DFT results

| Crystal | Space group | System | Functional | Remark | Result |
|---|---|---|---|---|---|
| InGaZnO4 in the amorphous state | - | Ga atom (bonded to 5 O; 3.59 Å from the defect) at an O vacancy holding one H (charge -1; as H on metal; the missing O was bonded to 2 In and 1 Zn; nearest metals In at 1.8 Å, In at 1.9 Å, Zn at 2.2 Å, Ga at 2.8 Å and Ga at 3.0 Å) | LAK on r2SCAN geometries | such values missed their lab check; a learned potential made the glass; the structure isn't a minimum in HSE06; it may ionize in a larger cell; metals trap two of the electrons, and in HSE06 such forms are almost never as stable as charge +1; the sign means little, as η is near 1 | ⁷¹Ga C_Q 17.3 MHz |
| 4H-SiC | P63mc | F on C's site next to vanadium (V, which isn't a vacancy) on Si's site, 4H polytype, charge 0, spin 1, on the hexagonal site of Si and the quasi-cubic site of C, about Cs symmetry, nucleus: Si with 4 C at 1.85 to 1.91 Å, 3.09 Å from the atom with the most spin, mean of 2 alike | HSE06 | the isotropic part lacks core polarization | ²⁹Si A-tensor principal component of least magnitude -16.6 MHz; ²⁹Si principal hyperfine coupling constant (intermediate in magnitude) -17.0 MHz; largest-magnitude principal component of A(²⁹Si) -19.8 MHz |
| Br-adsorbed Mo(211) (θ = 12.4 Br/nm², initially adsorbate-free surface) | - | removal of one surface atom as MoBr5(g), 0.97 nm^2 surface supercell | RPBE//r2SCAN+rVV10 | not checked against measurements; a rebuilt layer, which a real surface needn't reach; an upper bound; r2SCAN+rVV10's magnetism here may be an artefact | minimum removal energy over the sites sampled, any ligands coming from the surface -1.46 eV |
| short-circuited Zr(0001)/Pca2_1-HfO2(001)/Zr(0001) heterostructure | - | 8 cation monolayers, misfit taken up by straining the hcp Zr, atomically abrupt interfaces, no domain walls, polarization referred to the cubic fluorite structure | PBEsol on r2SCAN+rVV10 geometries | the same calculation in HSE06 missed its lab check; the electrode is strained by up to 7.1%; an electrode reconstructed | electron barrier height for polarization directed away from the interface 0.89 eV; electron Schottky barrier height with polarization pointing toward the interface 1.14 eV; hole barrier height for polarization directed away from the interface 3.49 eV; hole Schottky barrier height with polarization pointing toward the interface 3.24 eV |
| layered hexagonal (held flat) AlN with Ca on 16.7% of the cation sites and Si on 16.7% of the cation sites | - | clamped to the wurtzite phase's (0001) plane at +2% biaxial strain, one quasi-random Al32Ca8Si8N48 cell | HSE06 on r2SCAN+rVV10 geometries | this method missed its lab check | calculated Eg (counting any defect levels) 3.65 eV |
| aqueous reaction of the HF2⁻ ion with TiF3-NH2 (a model cluster for the oxidised surface of titanium nitride) that breaks the Ti–N bond | - | pathway other than the lowest located, new ligand first coordinates at the metal center, 3 additional waters treated explicitly, 1 molar etchant | PBE0-D3(BJ)/SMD//B3LYP-D4 | this method missed its lab check; the metal has fewer neighbors than in many solids, so may react far more easily than its film; the metal may hold too few waters; ωB97M-V's barriers on metals are below measured ones | ΔG‡ at 25 °C (maximum rise in G from the reactants or any prior minimum) 55.8 kJ mol⁻¹ |
| the gas-phase ligand exchange TiH3Cl + BH3 → TiH4 + BH2Cl | - | - | r2SCAN-D4//ωB97X-D3(BJ) | not checked against measurements | ΔH_rxn at 298 K 121.1 kJ mol⁻¹ |
| aluminium nitride | - | Tc dopant on an Al site, total spin moment of 1 μB in the +1 charge state and 0 μB in the 0 charge state | DD-r2SCAN | such values missed their lab check | relaxation energy in charge state +1, from the equilibrium geometry of charge state 0 0.71 eV; electron–phonon coupling strength (Huang–Rhys factor) in charge state +1, from the geometry of charge state 0 12; ħΩ (charge +1, +1/0 configuration coordinate) 51 meV; relaxation energy in charge state 0, from the equilibrium geometry of charge state +1 0.70 eV; electron–phonon coupling strength (Huang–Rhys factor) in charge state 0, from the geometry of charge state +1 12; ħΩ (charge 0, +1/0 configuration coordinate) 50 meV |
| amorphous HfO2 film on amorphous InGaZn4O7 | - | Hf atom (bonded to 6 O at 2.01 to 2.24 Å; 2.5 Å from the defect's centre; 4.3 Å into the amorphous HfO2 from the interface) at an O vacancy (charge +2; 3.1 Å into the amorphous HfO2 from the interface) in a stack | PBEsol ΔSCF on HSE06 geometries | atoms' shifts narrowly missed their lab check; one small model of the interface; includes a wider rearrangement of the stack; the frozen core made Hf's shifts 21% too large in test molecules | Hf 4f XPS peak shift toward higher binding energy from the average position inside the amorphous HfO2 before the defect is introduced 0.42 eV; Hf 4f initial-state shift with respect to the average binding energy in the interior of the amorphous HfO2 without the defect 0.44 eV; Hf 4f binding energy shift arising from final-state effects, relative to the average line inside the amorphous HfO2 in the absence of the defect -0.02 eV |
| bare TiO2 anatase (101) surface | - | F atom (bonded to B, and to Ti of the surface) of intact adsorbed BF3, 0.86 nm⁻² coverage | PBEsol ΔSCF on r2SCAN+rVV10 geometries | its lab check passed, but had no case like this | BE(F 1s) relative to E_vac of the surface prior to adsorption (single-line experimental calibration) 690.94 eV |
| magnesia | - | Al-vacancy pair (Al_Mg–Va_Mg), charge +1, spin 1, about C2v symmetry, nucleus: Mg with 6 O at 2.04 to 2.15 Å, 2.15 Å from the atom with the most spin, mean of 4 alike | HSE06 | the isotropic part lacks core polarization | principal value of A(²⁵Mg) with the lowest magnitude 0.93 MHz; magnesium-25 hyperfine interaction along the principal axis of second-strongest coupling 1.23 MHz; ²⁵Mg HFC principal component Aii (largest in magnitude) 1.29 MHz |
| aqueous-phase hydrolysis of the Si-O linkage by H3O⁺ in the Si(OSiH3)F2-OSiH3 cluster representing SiO2 | - | 1 M etchant, 4 more waters treated explicitly, associative channel | ωB97M-V/SMD//B3LYP-D4 | this method missed its lab check; the change with temperature is unreliable; probably too high, as the hydronium must stay beside the bond | ΔG‡ at 80 °C (maximum rise in G from the reactants or any prior minimum) 76.6 kJ mol⁻¹; log10 k (Eyring, per bond, k in s⁻¹, 80 °C, 1 M etchant) 1.5; ΔG‡ at 160 °C (maximum rise in G from the reactants or any prior minimum) 93.2 kJ mol⁻¹; log10 k (Eyring, per bond, k in s⁻¹, 160 °C, 1 M etchant) 1.7 |
| Zr at the Σ5 (210)[001] symmetric tilt grain boundary in fcc Rh | - | substituting for Rh 1.9 Å from the boundary plane, one solute atom per 0.81 nm² | r2SCAN | this method missed its lab check | dopant or impurity segregation energy, bulk Rh substitutional site as zero (negative if trapped) -0.58 eV |
| α-cristobalite SiO2(101) with 2.4 OSiMe3 and 2.4 OH per nm² | - | band of the Si-O stretch of OH bonded to Si (mixed with the motion of the slab's own bonds; 2 modes per cell) at the reacting site before the step O-H* + HfCl4 → O-HfCl3* + HCl, 1.6 nm² cell | PBEsol | one of several forms of this termination | d_avg of the bonds involved in the stretching mode 1.631 Å |
| reaction NiCl2* + SiH3* → NiCl* + SiH3Cl* on Ni/Si-terminated NiSi(010) (axes b < a < c) | - | - | harmonic transition-state theory on r2SCAN+rVV10//rev-vdW-DF2 | the same calculation in rev-vdW-DF2 missed its lab check on barriers | log10 of the backward rate constant in site⁻¹ s⁻¹ at 300 °C and unit coverages 9.3 |
| a-In–Ga–Zn–O with cation ratio In:Ga:Zn = 2:3:1 | - | O atom (bonded to 2 In and 1 Ga at 1.85 to 2.12 Å), quenched structure 4, no defects | r2SCAN with semicore states | such values missed their lab check; a learned potential made the glass | ¹⁷O NMR quadrupolar coupling parameter C_Q 4.50 MHz |